Simulation summary

[r2SCAN+D3(BJ)] ordered Ta0.75Nb0.25Se2 (space group No. 160) (remark: doubtful: the cell and its end members may not have kept one structure): energy of mixing from TaSe2 and NbSe2 in the R3m structure = -5.237 meV/atom